With r2SCAN+rVV10, we obtain for In₂NP (P3̄m1) a DOS within ~0.2 eV of EF of 0.337 states/eV per atom and a ⟨vF⟩ of 7.442 10⁵ m/s. Calculations on NbW2Mo3 (Cmm2) (+1.5% biaxial strain in the (010) plane) with DFT-PBE yield a DOS within ~0.2 eV of EF of 0.520 states/eV per atom, an E_strain of 9.371 meV/atom and a mean in-plane normal stress in the tension-positive convention of 6.122 GPa. Calculations on FeCoS2 (Imm2) with DFT-PBE yield a DOS within ~0.2 eV of EF of 0.736 states/eV per atom. Calculations on niobium nitride (NbN) (Fm3̄m) with WC yield a DOS within ~0.2 eV of EF of 0.500 states/eV per atom and a ⟨vF⟩ of 8.185 10⁵ m/s. With DFT-PBEsol, we obtain for CrSO₆ (P4mm) a DOS within ~0.2 eV of EF of 0.152 states/eV per atom. Calculations on SnHfCd₂O₆ (P4/mmm) with DFT-PBE (remark: doubtful) yield a DOS within ~0.2 eV of EF of 0.059 states/eV per atom. Calculations on NiAs-type nickel(II) telluride with DFT-PBEsol yield a DOS within ~0.2 eV of EF of 0.592 states/eV per atom, a ⟨vF⟩ of 4.950 10⁵ m/s, an intraband plasma frequency ωp (isotropic average) of 6.008 eV, a ħω_p,ab of 5.630 eV, a ħω_p,c of 6.700 eV and a directionally averaged resistivity–mean free path product of 8.056 10⁻¹⁶ Ω m². With LAK, we obtain for W₃HfC₄ (P4̄3m) a DOS within ~0.2 eV of EF of 0.447 states/eV per atom. With SCAN, we obtain for Sr2TiFeO6 (Fm-3m) (remark: doubtful: the run may have ended in a false, metastable or unconverged electronic or spin state) a DOS within ~0.2 eV of EF of 0.353 states/eV per atom, a near-EF spin polarization of -100 % and a highest spin magnetic moment among all atomic sites of 1.608 Bohr magnetons. Calculations on InSb3Te6 (R3m) with DFT-r2SCAN (remark: doubtful) yield a DOS within ~0.2 eV of EF of 0.057 states/eV per atom. Calculations on potarite (HgPd) (biaxially strained by +4.5% in the (001) plane) with AM05 yield a DOS within ~0.2 eV of EF of 0.399 states/eV per atom, a ⟨vF⟩ of 7.954 10⁵ m/s, an E_strain of 16.75 meV/atom and a mean in-plane normal stress in the tension-positive convention of 1.875 GPa. With optB88-vdW, we obtain for MoTa (Cmmm) (biaxially strained by -0.8% in the (001) plane) a DOS within ~0.2 eV of EF of 0.690 states/eV per atom, a ⟨vF⟩ of 6.803 10⁵ m/s, an E_strain of 1.967 meV/atom and a mean in-plane normal stress in the tension-positive convention of -2.478 GPa. With SCAN, we obtain for Ga4SbN3 (P-43m) a DOS within ~0.2 eV of EF of 0.205 states/eV per atom. With DFT-PBE, we obtain for CuKF₂ (P4/mmm) (remark: doubtful) a DOS within ~0.2 eV of EF of 0.179 states/eV per atom. With vdW-DF, we obtain for SiSI₂ (C2/m) a DOS within ~0.2 eV of EF of 0.552 states/eV per atom. Calculations on Sn₂CaSb₂ (P3̄m1) with DFT-PBEsol yield a DOS within ~0.2 eV of EF of 0.584 states/eV per atom. With AM05, we obtain for Fe7Co (Im-3m) (+2% biaxial strain in the (001) plane) a DOS within ~0.2 eV of EF of 0.760 states/eV per atom, a near-EF spin polarization of 21.13 % and a highest spin magnetic moment among all atomic sites of 2.474 Bohr magnetons. With DFT (LDA), we obtain for B1 scandium nitride a DOS within ~0.2 eV of EF of 0.035 states/eV per atom, a G_Hill of 172.2 GPa, an E_VRH of 409.9 GPa, a c11 of 445.9 GPa, a c12 of 108.0 GPa and a c44 of 174.4 GPa. Calculations on TiHfBa₂Se₆ (P3̄m1) with DFT-PBEsol yield a DOS within ~0.2 eV of EF of 0.290 states/eV per atom. Calculations on Hg₇Pd (Pmm2) (fixed PdAg₇ cell) with PW91 yield a DOS within ~0.2 eV of EF of 0.257 states/eV per atom. With DFT-r2SCAN, we obtain for MgBi (P-6m2) (+2% biaxial strain in the (0001) plane) (remark: doubtful: it relaxed to a cell whose proportions differ from the given one's by over 8%) a DOS within ~0.2 eV of EF of 0.613 states/eV per atom, a ⟨vF⟩ of 8.453 10⁵ m/s, an E_strain of -0.493 meV/atom and a mean in-plane normal stress in the tension-positive convention of -0.285 GPa. With DFT-PBE, we obtain for Cd₂STe (Cm) a DOS within ~0.2 eV of EF of 0.181 states/eV per atom and a ⟨vF⟩ of 4.980 10⁵ m/s. With DFT-PBEsol, we obtain for AlAuCu₂ (Fm3̄m) a DOS within ~0.2 eV of EF of 0.258 states/eV per atom and a ⟨vF⟩ of 12.47 10⁵ m/s. Calculations on Mn2Co5Ni (P4/mmm) with DFT-PBEsol (remark: doubtful) yield a DOS within ~0.2 eV of EF of 1.504 states/eV per atom, a near-EF spin polarization of -14.92 % and a highest spin magnetic moment among all atomic sites of 1.410 Bohr magnetons.